| compound | space group | functional | result |
|---|---|---|---|
| CuGaTeS | I212121 | r2SCAN | theoretical lowest direct bandgap 0.68 eV; theoretical band-gap energy (incl. SOC) 0.59 eV |
| Sr10(PO4)6S | P-3 | r2SCAN | theoretical lowest direct bandgap 3.89 eV |